Simulation summary

[vdW-DF-cx] Cu2Al3 (space group P-3m1), at the lattice parameters of Pd2Al3: density of states N(E) averaged over approximately EF ± 0.2 eV = 0.322 states/eV per atom
[PBE] LiPbN (space group P4_2/mmc), P = 6 GPa: density of states N(E) averaged over approximately EF ± 0.2 eV = 0.239 states/eV per atom
[LDA] HfZrNb2Se8, 2D sheet: density of states N(E) averaged over approximately EF ± 0.2 eV = 0.443 states/eV per atom
[optB88-vdW] AgInSe2 (space group R-3m), +1.6% uniaxial strain along [1-100]: density of states N(E) averaged over approximately EF ± 0.2 eV = 0.374 states/eV per atom, Fermi velocity averaged over the Fermi surface = 4.143 10⁵ m/s, elastic strain energy = 1.098 meV atom⁻¹, σ (uniaxial, tension positive) = 1.024 GPa
[LDA] cubic Laves phase ThRu2: density of states N(E) averaged over approximately EF ± 0.2 eV = 1.200 states/eV per atom
[LAK] B2 RhAl (space group Pm-3m): density of states N(E) averaged over approximately EF ± 0.2 eV = 0.238 states/eV per atom, Fermi velocity averaged over the Fermi surface = 6.041 10⁵ m/s
[r2SCAN] CaMnAsBr (space group Pmm2) (remark: not the ground state): density of states N(E) averaged over approximately EF ± 0.2 eV = 0.064 states/eV per atom, spin polarization near the Fermi level = 19.78 %, largest on-site spin moment = 4.448 Bohr magnetons
[PBE] fcc Ir (space group Fm-3m), +0.75% biaxial strain in the (111) plane: density of states N(E) averaged over approximately EF ± 0.2 eV = 0.969 states/eV per atom, Fermi velocity averaged over the Fermi surface = 7.588 10⁵ m/s, elastic strain energy = 3.681 meV atom⁻¹, mean in-plane normal stress in the tension-positive convention = 5.455 GPa
[r2SCAN] MoReS2Se2 (space group P-6m2): density of states N(E) averaged over approximately EF ± 0.2 eV = 0.381 states/eV per atom
[rSCAN] TiNbN2 (space group P4/mmm), biaxial ε∥ = +1.6%, (110) plane: density of states N(E) averaged over approximately EF ± 0.2 eV = 0.492 states/eV per atom
[PBE+U] Pb2TiTaO6 (space group P4/mmm): density of states N(E) averaged over approximately EF ± 0.2 eV = 0.334 states/eV per atom
[PBE+U] BaSrCoNiO5 (space group Pmmm), P = 4 GPa (remark: doubtful: the run may have ended in a false, metastable or unconverged electronic or spin state): density of states N(E) averaged over approximately EF ± 0.2 eV = 0.435 states/eV per atom, spin polarization near the Fermi level = -83.88 %, largest on-site spin moment = 3.151 Bohr magnetons
[PBEsol] Pb2SnNbO6 (space group P4/mmm): density of states N(E) averaged over approximately EF ± 0.2 eV = 0.327 states/eV per atom
[rev-vdW-DF2] ScBN2 (space group P-6m2) (remark: doubtful): density of states N(E) averaged over approximately EF ± 0.2 eV = 0.229 states/eV per atom
[PBEsol] InAlO3 (space group Pm-3m), at the lattice parameters of LaAlO3: density of states N(E) averaged over approximately EF ± 0.2 eV = 0.284 states/eV per atom
[PBEsol+U] TeO2Se (space group P4/mmm): density of states N(E) averaged over approximately EF ± 0.2 eV = 0.769 states/eV per atom, Fermi velocity averaged over the Fermi surface = 3.619 10⁵ m/s
[r2SCAN] Zr2N (space group P4_2/mnm), uniaxial [001] strain of +1.2%: density of states N(E) averaged over approximately EF ± 0.2 eV = 0.452 states/eV per atom, elastic strain energy = 2.255 meV atom⁻¹, σ (uniaxial, tension positive) = 3.878 GPa
[vdW-DF-C09] ScB3N4 (space group Imm2), at the lattice parameters of AlB3N4: density of states N(E) averaged over approximately EF ± 0.2 eV = 0.128 states/eV per atom
[LDA] TaWC (space group C2/m): density of states N(E) averaged over approximately EF ± 0.2 eV = 0.368 states/eV per atom
[LDA (VWN)] HfRu2NiSi4 (space group Pm), uniaxial [001] strain of +1%: density of states N(E) averaged over approximately EF ± 0.2 eV = 0.342 states/eV per atom
[rev-vdW-DF2] Ge2SbGaTe5 (space group P3m1), biaxial ε∥ = -3%, (0001) plane (remark: doubtful): density of states N(E) averaged over approximately EF ± 0.2 eV = 0.359 states/eV per atom, elastic strain energy = 12.18 meV atom⁻¹
[vdW-DF] Pd3Fe (space group I4/mmm): density of states N(E) averaged over approximately EF ± 0.2 eV = 0.683 states/eV per atom, Fermi velocity averaged over the Fermi surface = 3.076 10⁵ m/s, spin polarization near the Fermi level = -50.23 %, largest on-site spin moment = 3.323 Bohr magnetons; vs observed: Pd3Fe (phase not stated): ordered moment = 3 μB (for Fe)
[PBEsol] PbGe3 (space group P3m1): density of states N(E) averaged over approximately EF ± 0.2 eV = 0.162 states/eV per atom
[LDA] TaMoRu3Co3 (space group Pm): density of states N(E) averaged over approximately EF ± 0.2 eV = 0.946 states/eV per atom
[PW91] FeCo3 (space group P4/mmm), biaxial ε∥ = -1%, (100) plane: density of states N(E) averaged over approximately EF ± 0.2 eV = 1.067 states/eV per atom, Fermi velocity averaged over the Fermi surface = 3.109 10⁵ m/s, spin polarization near the Fermi level = -65.77 %, largest on-site spin moment = 2.579 Bohr magnetons
[LDA] Ag2NiSn (space group P4/nmm), -4.5% biaxial strain in the (001) plane: density of states N(E) averaged over approximately EF ± 0.2 eV = 0.521 states/eV per atom
[PBE] SmPdGa3 (space group I-4m2): density of states N(E) averaged over approximately EF ± 0.2 eV = 1.909 states/eV per atom, spin polarization near the Fermi level = 74.36 %, largest on-site spin moment = 5.424 Bohr magnetons
[PBEsol] WMnB8 (space group P2/m), at the lattice parameters of CrMnB8: density of states N(E) averaged over approximately EF ± 0.2 eV = 0.186 states/eV per atom, spin polarization near the Fermi level = 22.00 %, largest on-site spin moment = 0.536 Bohr magnetons
[PBE] Ti2SiO (space group Cmmm): density of states N(E) averaged over approximately EF ± 0.2 eV = 0.381 states/eV per atom, Fermi velocity averaged over the Fermi surface = 3.351 10⁵ m/s
[LAK] CoAuAg2 (space group Pmm2): density of states N(E) averaged over approximately EF ± 0.2 eV = 0.750 states/eV per atom, spin polarization near the Fermi level = -68.43 %, largest on-site spin moment = 2.116 Bohr magnetons
[SCAN] antiperovskite Sc3InB (space group Pm-3m): density of states N(E) averaged over approximately EF ± 0.2 eV = 0.795 states/eV per atom
[revPBE] layered LiNiO2 (space group R-3m): density of states N(E) averaged over approximately EF ± 0.2 eV = 0.612 states/eV per atom, Fermi velocity averaged over the Fermi surface = 1.577 10⁵ m/s, spin polarization near the Fermi level = 100 %, largest on-site spin moment = 0.787 Bohr magnetons